Simulation summary

Q: What does derived from perturbation theory for the dielectric response (r2SCAN) give for SrCu2Sn2Te4 (Cm)?
A: The average Born effective charge of Sn is 5.39 e and the largest principal refractive index is 4.62.

Q: What does r2SCAN meta-GGA give for GdMnNi3Cu (R3m)?
A: The modulus of rigidity (G) is 55 GPa and the E-modulus is 145 GPa.